DFT results

r²SCAN+rVV10 gives a Cl atom (bonded to 3 W of the surface; one of 3 alike) of reacted NbCl5 (split into Cl2Nb (on W) and 3 × Cl (on W)) on clean W(110) surface (surface concentration Γ = 0.88 nm⁻²) (remark: other products may be lower) a shortest bond length Cl-W (to the surface) of 2.47 Å, a longest bond length Cl-W (to the surface) of 2.70 Å and a height above the adsorbate-free surface's top heavy atom of 1.9 Å.